## the aqueous reaction SiF(OH)2(CH3) + HF → CH4 + SiF2(OH)2, undissociated molecules at 1 mol/L in pure water, no explicit solvent
ωB97M-V/SMD//B3LYP-D4 results
remark: checked against only a few measurements; the continuum hydrates HF too weakly
ΔrG(25 °C): -122.6 kJ mol⁻¹
electronic reaction energy ΔE: -120.8 kJ mol⁻¹

## the aqueous reaction H2O2 + GeF2(SiH3)2 → H2O + GeF2(SiH3)(OSiH3), undissociated molecules at 1 mol/L in pure water, no explicit solvent
ωB97M-V/SMD//B3LYP-D4 results
remark: checked against only a few measurements
ΔrG(25 °C): -449.4 kJ mol⁻¹
electronic reaction energy ΔE: -465.0 kJ mol⁻¹

## CH3C(O)OOH + Ge(OH)3(SnH3) → CH3COOH + Ge(OH)3(OSnH3) (in water), 1 molar in pure water, molecules treated as undissociated, explicit solvent omitted
DLPNO-CCSD(T)/CBS//B3LYP-D4 plus ωB97M-V/SMD solvation results
remark: checked against only a few measurements
ΔrG(25 °C): -367.8 kJ mol⁻¹

## the aqueous reaction H2O + Y(OH)2(OYCl2(H2O))(H2O) → YCl2(OH)(H2O) + Y(OH)3(H2O), undissociated molecules at 1 mol/L in pure water, no explicit solvent
PBE0-D3(BJ)/SMD//B3LYP-D4 results
remark: checked against only a few measurements
ΔrG(25 °C): 45.9 kJ mol⁻¹

## reaction H3PO4 + Ga(OH)2(AsH2)(H2O) → P(O)(OH)2(OGa(OH)2(H2O)) + AsH3 in aqueous solution, 1 molar in pure water, molecules treated as undissociated, explicit solvent omitted
LC-ωPBE-D3(BJ)/SMD//B3LYP-D4 results
remark: checked against only a few measurements
ΔrG(25 °C): -42.1 kJ mol⁻¹

## the aqueous reaction H3PO4 + H4O6Si2 (SMILES O[Si]1(O)O[Si](O)(O)O1) → Si(OH)2(OSi(OH)3)(OP(O)(OH)2), undissociated molecules at 1 mol/L in pure water, no explicit solvent
ωB97M-V/SMD//B3LYP-D4 results
remark: checked against only a few measurements
ΔrG(25 °C): -81.7 kJ mol⁻¹
electronic reaction energy ΔE: -136.7 kJ mol⁻¹

## aqueous reaction HF + [Si(OH)3(OIn(OH)3)]⁻ → Si(OH)4 + [InF(OH)3]⁻, 1 molar in pure water, molecules treated as undissociated, explicit solvent omitted
ωB97M-V/SMD//B3LYP-D4 results
remark: checked against only a few measurements; the continuum hydrates HF too weakly; continuum solvation is poor at so high a charge
ΔrG(25 °C): -29.1 kJ mol⁻¹
electronic reaction energy ΔE: -12.7 kJ mol⁻¹

## HF + GeH3(GeH3) → GeH2F(GeH3) + H2 (in water), 1 molar in pure water, molecules treated as undissociated, explicit solvent omitted
DLPNO-CCSD(T)/CBS//B3LYP-D4 plus ωB97M-V/SMD solvation results
remark: checked against only a few measurements; the continuum hydrates HF too weakly
ΔrG(25 °C): -22.3 kJ mol⁻¹

## S(O)2(OH)(OOH) + SiH(SiH3)3 → H2SO4 + Si(OH)(SiH3)3 (in water), 1 molar in pure water, molecules treated as undissociated, explicit solvent omitted
ωB97M-V/SMD//B3LYP-D4 results
remark: checked against only a few measurements
ΔrG(25 °C): -414.0 kJ mol⁻¹
electronic reaction energy ΔE: -419.5 kJ mol⁻¹

## aqueous HF + Si(OH)3(OGa(OH)2(H2O)) reaction that gives Si(OH)4 + GaF(OH)2(H2O), 1 molar in pure water, molecules treated as undissociated, explicit solvent omitted
PBE0-D3(BJ)/SMD//B3LYP-D4 results
remark: checked against only a few measurements; the continuum hydrates HF too weakly
ΔrG(25 °C): -27.7 kJ mol⁻¹

## aq. reaction yielding NH3 + Si(NH2)2(NHSiH3)(OP(O)(OH)2) from Si(NH2)3(NHSiH3) + H3PO4, 1 molar in pure water, molecules treated as undissociated, explicit solvent omitted
r2SCAN-D4/SMD//B3LYP-D4 results
remark: checked against only a few measurements
ΔrG(25 °C): -83.0 kJ mol⁻¹

## HF + GeH2(GeH3)2 → GeHF(GeH3)2 + H2 (in water), 1 molar in pure water, molecules treated as undissociated, explicit solvent omitted
LC-ωPBE-D3(BJ)/SMD//B3LYP-D4 results
remark: checked against only a few measurements; the continuum hydrates HF too weakly
ΔrG(25 °C): -21.8 kJ mol⁻¹

## aqueous reaction SiF3(OSiF3) + H2O → SiF3(OH) + SiF3(OH), 1 molar in pure water, molecules treated as undissociated, explicit solvent omitted
DLPNO-CCSD(T)/CBS//B3LYP-D4 plus ωB97M-V/SMD solvation results
remark: checked against only a few measurements
ΔrG(25 °C): -11.4 kJ mol⁻¹

## aqueous reaction CH3C(O)OOH + H13FSi9 (SMILES F[Si]12[SiH2][SiH]3[SiH2][SiH]([SiH2][SiH]1[SiH2]3)[SiH2]2) → CH3COOH + H13FOSi9 (SMILES F[Si]12O[SiH]3[SiH2][SiH]([SiH2][SiH]([SiH2]3)[SiH2]1)[SiH2]2), 1 molar in pure water, molecules treated as undissociated, explicit solvent omitted
ωB97M-V/C-PCM//B3LYP-D4 results
remark: checked against only a few measurements
ΔrG(25 °C): -510.0 kJ mol⁻¹

## the aqueous reaction H2SO4 + Sn(OH)2(CH3)(OSn(OH)2(CH3)) → Sn(OH)3(CH3) + Sn(OH)2(CH3)(OS(O)2(OH)), undissociated molecules at 1 mol/L in pure water, no explicit solvent
DLPNO-CCSD(T)/CBS//B3LYP-D4 plus ωB97M-V/SMD solvation results
remark: checked against only a few measurements
ΔrG(25 °C): -35.8 kJ mol⁻¹

## CH3C(O)OOH + Ge(OH)(GeH3)2(SiH3) → CH3COOH + Ge(OH)(GeH3)(SiH3)(OGeH3) (in water), 1 molar in pure water, molecules treated as undissociated, explicit solvent omitted
LC-ωPBE-D3(BJ)/SMD//B3LYP-D4 results
remark: checked against only a few measurements
ΔrG(25 °C): -364.1 kJ mol⁻¹

## reaction H3PO4 + Si(OH)(OSiH3)(NHSiH3)2 → Si(OH)(NHSiH3)2(OP(O)(OH)2) + SiH3(OH) in aqueous solution, 1 molar in pure water, molecules treated as undissociated, explicit solvent omitted
ωB97M-V/C-PCM//B3LYP-D4 results
remark: checked against only a few measurements
ΔrG(25 °C): 9.8 kJ mol⁻¹

## conversion of Ti(OH)3(NHTi(OH)3) and NH3 into 2 Ti(OH)3(NH2) in water, 1 molar in pure water, molecules treated as undissociated, explicit solvent omitted
ωB97M-V/C-PCM//B3LYP-D4 results
remark: checked against only a few measurements
ΔrG(25 °C): -56.2 kJ mol⁻¹

## HF + Si(OH)3(CH2SiH3) → SiH3(CH3) + SiF(OH)3 (in water), 1 molar in pure water, molecules treated as undissociated, explicit solvent omitted
LC-ωPBE-D3(BJ)/SMD//B3LYP-D4 results
remark: checked against only a few measurements; the continuum hydrates HF too weakly
ΔrG(25 °C): -122.5 kJ mol⁻¹

## the aqueous reaction NH2OH + Si(OH)3(OSiH3) → Si(OH)3(ONH2) + SiH3(OH), undissociated molecules at 1 mol/L in pure water, no explicit solvent
DLPNO-CCSD(T)/CBS//B3LYP-D4 plus ωB97M-V/SMD solvation results
remark: checked against only a few measurements
ΔrG(25 °C): 19.9 kJ mol⁻¹

## H3PO4 + Si(OH)3(OHfF3) → P(O)(OH)2(OHfF3) + Si(OH)4 (in water), 1 molar in pure water, molecules treated as undissociated, explicit solvent omitted
ωB97M-V/C-PCM//B3LYP-D4 results
remark: checked against only a few measurements
ΔrG(25 °C): 8.6 kJ mol⁻¹

## SiCl4 + H2O → HCl + SiCl3(OH) (in water), 1 molar in pure water, molecules treated as undissociated, explicit solvent omitted
ωB97M-V/C-PCM//B3LYP-D4 results
remark: checked against only a few measurements
ΔrG(25 °C): -31.6 kJ mol⁻¹

## NH2OH + Si(OH)3(NHSiH3) → Si(OH)3(ONH2) + SiH3(NH2) (in water), 1 molar in pure water, molecules treated as undissociated, explicit solvent omitted
DLPNO-CCSD(T)/CBS//B3LYP-D4 plus ωB97M-V/SMD solvation results
remark: checked against only a few measurements
ΔrG(25 °C): -23.5 kJ mol⁻¹

## the aqueous reaction H2O + SiH2(SiH3)2 → SiH(OH)(SiH3)2 + H2, undissociated molecules at 1 mol/L in pure water, no explicit solvent
DLPNO-CCSD(T)/CBS//B3LYP-D4 plus ωB97M-V/SMD solvation results
remark: checked against only a few measurements
ΔrG(25 °C): -39.3 kJ mol⁻¹